Q: What does r²SCAN+SOC give for MgBeHg2Te4 (I-42m)?
A: The electron effective mass m* is 0.09 m₀.

Q: What does DFT (LDA) give for ordered LiMg0.5Hg0.5Sb (P-4m2) (remark: doubtful: the gap is so narrow that the bands may be inverted)?
A: The electron effective mass m* is 0.04 m₀.

Task: estimate the mTASK result for CuGa4AlTe8 (P-42m).
Answer: electron effective mass m* 0.22 m₀

Task: estimate the HSE06+D3(BJ) result for ordered In1.5Al0.5S3 (Cm).
Answer: electron effective mass m* 0.57 m₀

Task: estimate the DFT-PBEsol result for Ca2AgO6I (R3).
Answer: electron effective mass m* 0.49 m₀

Task: estimate the DFT-r2SCAN result for SrCaRuH6 (F-43m).
Answer: electron effective mass m* 0.70 m₀

Task: estimate the PBEsol+U result for MgTa2O6 (Amm2) (remark: doubtful).
Answer: electron effective mass m* 1.48 m₀

Task: estimate the DFT-PBEsol result for W2Se3Te (P-6m2) (remark: doubtful).
Answer: electron effective mass m* 0.47 m₀

Task: estimate the DFT-HSE06 result for ordered Cd0.5Zn0.5SnSb2 (I-4) (remark: doubtful: the gap is so narrow that the bands may be inverted).
Answer: electron effective mass m* 0.02 m₀

Q: What does TASK give for ordered Mg0.5Cd0.25Zn0.25Se (I-42m)?
A: The electron effective mass m* is 0.22 m₀.

Q: What does DFT-PBEsol give for Al4BNP4 (R3m) (remark: doubtful)?
A: The electron effective mass m* is 0.23 m₀.

Q: What does r²SCAN+D4 give for ordered InP0.875As0.125 (P3m1)?
A: The electron effective mass m* is 0.07 m₀.

Q: What does GLLB-SC give for ordered Si0.5Ge0.5S2 (I41/a)?
A: The electron effective mass m* is 0.40 m₀.

Q: What does WC give for Ba2Ca3Bi2O2 (P-4m2)?
A: The electron effective mass m* is 0.14 m₀.

Q: What does DFT-HSE06 give for K2TeSOF4 (Cm)?
A: The electron effective mass m* is 0.93 m₀.

Task: estimate the DFT-PBEsol result for ordered AlP0.25As0.75 (P-4m2).
Answer: electron effective mass m* 0.30 m₀

Q: What does BEEF-vdW give for Ge2Y2S5 (P-3m1)?
A: The electron effective mass m* is 0.37 m₀.

Task: estimate the rSCAN result for ordered AlAs0.5Sb0.5 (I-42d) (remark: doubtful).
Answer: electron effective mass m* 0.33 m₀

Q: What does optB88-vdW give for Sc2InYN4 (R3m)?
A: The electron effective mass m* is 0.43 m₀.

Q: What does DFT-PBEsol give for Na4GaI2Cl3 (Cm)?
A: The electron effective mass m* is 0.86 m₀.

Task: estimate the DFT-r2SCAN result for MgHg2S3 (Imm2).
Answer: electron effective mass m* 0.13 m₀

Task: estimate the DFT (LDA) result for CdInGaSe2Te2 (C2).
Answer: electron effective mass m* 0.10 m₀

Q: What does mTASK give for Mg3Hg2Se3Te2 (Cm)?
A: The electron effective mass m* is 0.24 m₀.

Q: What does DFT (LDA) give for MgTlInCl4 (Cm)?
A: The electron effective mass m* is 0.81 m₀.

Task: estimate the LAK result for BaInGeH (P3m1).
Answer: electron effective mass m* 0.06 m₀

Q: What does DFT-r2SCAN give for Y4Te3SeF4 (Cm) (remark: doubtful)?
A: The electron effective mass m* is 0.48 m₀.

Task: estimate the r²SCAN+D3(BJ) result for YTiBr2Cl4 (P1) (remark: doubtful).
Answer: electron effective mass m* 3.53 m₀

Q: What does HSEsol give for ordered In0.2Ga0.8Sb0.4P0.6 (Cm) (remark: doubtful)?
A: The electron effective mass m* is 0.11 m₀.

Q: What does AM05 give for BaAgPO4 (I-4)?
A: The electron effective mass m* is 0.58 m₀.

Task: estimate the DFT-HSE06 result for SnHg2ZnTe4 (R3m).
Answer: electron effective mass m* 0.14 m₀

Task: estimate the DFT-r2SCAN result for NaLu2NbO6 (R3) (remark: doubtful).
Answer: electron effective mass m* 3.06 m₀

Q: What does r²SCAN-L give for BaInBO3F2 (P63/m)?
A: The electron effective mass m* is 0.52 m₀.